DFT results

crystal & space group & functional & remark & top zone-centre optical mode [cm-1] \\
\hline
ScZn$_{2}$Si & P4/mmm & PET-OMat-S (machine-learned potential) & without LO-TO splitting & 320 \\